Calculated properties

[HSE] BiMgRb(100) surface [P4/nmm], 4.9 Å slab: average nearest-neighbour interatomic distance = 3.120 angstrom, slab thickness between the outermost nuclei = 3.389 angstrom, shortest interatomic distance = 2.873 angstrom
[HSE] Sr2AsI [R-3m], (11-20) surface, 4.6 Å film: average nearest-neighbour interatomic distance = 3.021 angstrom, slab thickness between the outermost nuclei = 2.622 angstrom, shortest interatomic distance = 2.927 angstrom
[r²SCAN] Ru4Ti3W(11-20) surface [R-3m], 4.3 Å slab: average nearest-neighbour interatomic distance = 2.505 angstrom, slab thickness between the outermost nuclei = 2.222 angstrom, shortest interatomic distance = 2.469 angstrom
[r²SCAN] InPSr(100) surface [P4/nmm], 6.4 Å slab: average nearest-neighbour interatomic distance = 2.647 angstrom, slab thickness between the outermost nuclei = 4.414 angstrom, shortest interatomic distance = 2.422 angstrom
[GGA-PBEsol] MgNiTb(001) surface [Cmcm], 5.9 Å slab: average nearest-neighbour interatomic distance = 2.600 angstrom, slab thickness between the outermost nuclei = 4.240 angstrom, shortest interatomic distance = 2.453 angstrom
[r²SCAN] GeLaNRu2(100) surface [Cmcm], 3.9 Å slab: average nearest-neighbour interatomic distance = 2.131 angstrom, slab thickness between the outermost nuclei = 2.493 angstrom, shortest interatomic distance = 1.830 angstrom
[r²SCAN] Y2SnTe4 [C2/m], (001) surface, 20.3 Å film: average nearest-neighbour interatomic distance = 2.977 angstrom, slab thickness between the outermost nuclei = 20.05 angstrom, shortest interatomic distance = 2.854 angstrom
[r²SCAN] ZrNb2C2 [Immm], (100) surface, 9.7 Å film: average nearest-neighbour interatomic distance = 2.155 angstrom, slab thickness between the outermost nuclei = 7.960 angstrom, shortest interatomic distance = 2.088 angstrom